Simulation summary

r²SCAN+rVV10 and r²SCAN predicts that Cs2Te3 (space group Cmc21) has an elastic constant (C11) of 24.7 GPa, an elastic constant (C12) of 11.0 GPa, an elastic constant (C13) of 7.9 GPa, an elastic constant (C22) of 22.9 GPa, an elastic constant (C23) of 8.4 GPa and an elastic constant (C33) of 22.2 GPa.

r²SCAN+rVV10 and r²SCAN gives Ag2MgTiSe4 (space group I-4, tetragonal) an elastic constant (C11) of 66.5 GPa, an elastic constant (C12) of 50.1 GPa, an elastic constant (C13) of 50.1 GPa, an elastic constant (C33) of 61.4 GPa, an elastic constant (C44) of 10.5 GPa and an elastic constant (C66) of 12.4 GPa.

r²SCAN gives germanium monoxide (GeO) (space group P212121, orthorhombic) an elastic constant (C44) of 30.8 GPa, an elastic constant (C55) of 8.2 GPa and an elastic constant (C66) of 24.6 GPa.

r²SCAN+U and HSE06 predicts that SnVO4 (space group I41md) has an elastic constant (C11) of 465 GPa, an elastic constant (C12) of 25.5 GPa, an elastic constant (C13) of 171 GPa, an elastic constant (C33) of 433 GPa, an elastic constant (C44) of 118 GPa and an elastic constant (C66) of 42.9 GPa.

r²SCAN+rVV10 and r²SCAN predicts that Hg2CdS3 (space group Cc) has an elastic constant (C11) of 86.1 GPa, an elastic constant (C12) of 52.9 GPa, an elastic constant (C13) of 48.3 GPa, an elastic constant (C22) of 86.1 GPa, an elastic constant (C23) of 48.4 GPa and an elastic constant (C33) of 91.2 GPa.

r²SCAN+rVV10 and r²SCAN predicts that Ag2HgSiTeS3 (space group Cm, monoclinic) has an elastic constant (C11) of 94.1 GPa, an elastic constant (C12) of 30.5 GPa, an elastic constant (C13) of 46.5 GPa, an elastic constant (C22) of 68.3 GPa, an elastic constant (C23) of 40.4 GPa and an elastic constant (C33) of 63.6 GPa.

r²SCAN+U and HSE06 gives NaGdCoWO6 (space group P21, monoclinic) an elastic constant (C46) of -0.4 GPa.

r²SCAN+rVV10 and r²SCAN predicts that HgZnSe2 (space group Pmn21, orthorhombic) has an elastic constant (C11) of 83.4 GPa, an elastic constant (C12) of 51.4 GPa, an elastic constant (C13) of 38.6 GPa, an elastic constant (C22) of 90.7 GPa, an elastic constant (C23) of 39.1 GPa and an elastic constant (C33) of 100 GPa.

r²SCAN+rVV10 and r²SCAN predicts that Tl3NbS4 (space group I-43m, cubic) has an elastic constant (C11) of 58.1 GPa, an elastic constant (C12) of 12.7 GPa and an elastic constant (C44) of 2.1 GPa.

r²SCAN predicts that Mg2B24C (space group P-4n2, tetragonal) has an elastic constant (C11) of 523 GPa, an elastic constant (C12) of 77.5 GPa, an elastic constant (C13) of 56.8 GPa, an elastic constant (C33) of 512 GPa, an elastic constant (C44) of 200 GPa and an elastic constant (C66) of 186 GPa.

r²SCAN+U and HSE06 gives SrMnTeO6 (space group P312, trigonal) an elastic constant (C11) of 242 GPa, an elastic constant (C12) of 104 GPa, an elastic constant (C13) of 58.6 GPa, an elastic constant (C33) of 126 GPa, an elastic constant (C44) of 44.7 GPa and an elastic constant (C15) of -18.2 GPa.

r²SCAN gives Na2MgGeO4 (space group Pc, monoclinic) an elastic constant (C46) of -0.2 GPa.

r²SCAN and HSE06 predicts that Cu2Sc2O5 (space group Pna21, orthorhombic) has an elastic constant (C11) of 276 GPa, an elastic constant (C12) of 85.7 GPa, an elastic constant (C13) of 124 GPa, an elastic constant (C22) of 241 GPa, an elastic constant (C23) of 97.7 GPa and an elastic constant (C33) of 284 GPa.

r²SCAN+rVV10 and r²SCAN gives zinc aluminum telluride (ZnAl2Te4) (space group I-4, tetragonal) an elastic constant (C16) of 0.4 GPa.

r²SCAN predicts that Zn3BeO4 (space group Pmn21, orthorhombic) has an elastic constant (C44) of 53.9 GPa, an elastic constant (C55) of 56.1 GPa and an elastic constant (C66) of 56.1 GPa.

r²SCAN gives PN2H (space group P212121) an elastic constant (C44) of 78.1 GPa, an elastic constant (C55) of 83.2 GPa and an elastic constant (C66) of 55.5 GPa.

r²SCAN+U and HSE06 gives CrTa2O5N (space group Pmn21, orthorhombic) an elastic constant (C11) of 491 GPa, an elastic constant (C12) of 165 GPa, an elastic constant (C13) of 167 GPa, an elastic constant (C22) of 303 GPa, an elastic constant (C23) of 211 GPa and an elastic constant (C33) of 303 GPa.

r²SCAN+rVV10 and r²SCAN gives Ca2MgAs2 (space group Cmc21, orthorhombic) an elastic constant (C11) of 115 GPa, an elastic constant (C12) of 32.5 GPa, an elastic constant (C13) of 30.7 GPa, an elastic constant (C22) of 88.1 GPa, an elastic constant (C23) of 32.2 GPa and an elastic constant (C33) of 57.9 GPa.

r²SCAN+rVV10 and r²SCAN predicts that AgAlP2S6 (space group C2, monoclinic) has an elastic constant (C11) of 124 GPa, an elastic constant (C12) of 45.3 GPa, an elastic constant (C13) of 5.5 GPa, an elastic constant (C22) of 125 GPa, an elastic constant (C23) of 6.3 GPa and an elastic constant (C33) of 35.6 GPa.

r²SCAN+rVV10 and r²SCAN predicts that MgCdSn2As4 (space group I-4, tetragonal) has an elastic constant (C16) of 0.6 GPa.

r²SCAN gives Al2AsP (space group I-42d, tetragonal) an elastic constant (C11) of 127 GPa, an elastic constant (C12) of 61.3 GPa, an elastic constant (C13) of 61.5 GPa, an elastic constant (C33) of 127 GPa, an elastic constant (C44) of 62.6 GPa and an elastic constant (C66) of 62.4 GPa.

r²SCAN gives itsiite (Ba2CaSi4B2O14) an elastic constant (C11) of 173 GPa, an elastic constant (C12) of 78.7 GPa, an elastic constant (C13) of 53.0 GPa, an elastic constant (C33) of 144 GPa, an elastic constant (C44) of 44.8 GPa and an elastic constant (C66) of 47.5 GPa.

r²SCAN predicts that Zn2SnGeN4 (space group I-4, tetragonal) has an elastic constant (C11) of 229 GPa, an elastic constant (C12) of 132 GPa, an elastic constant (C13) of 138 GPa, an elastic constant (C33) of 239 GPa, an elastic constant (C44) of 122 GPa and an elastic constant (C66) of 117 GPa.

r²SCAN predicts that ZnAl4As4Se (space group R3m) has an elastic constant (C11) of 138 GPa, an elastic constant (C12) of 45.6 GPa, an elastic constant (C13) of 37.1 GPa, an elastic constant (C33) of 146 GPa, an elastic constant (C44) of 36.5 GPa and an elastic constant (C14) of -12.4 GPa.